Within LAK on r2SCAN geometries, an O atom (bonded to 1 In, 1 Ga and 1 Zn; 3.22 Å from the defect) at interstitial H (charge +1; as a hydroxyl; nearest metals Zn at 2.4 Å, Ga at 2.5 Å, In at 2.8 Å, In at 2.9 Å and Zn at 2.9 Å) in InGaZnO₄ in the amorphous phase (remark: such values missed their lab check; a learned potential made the glass; includes a lasting rearrangement of the glass) is found to have a ¹⁷O quadrupolar coupling constant C_Q of 3.97 MHz.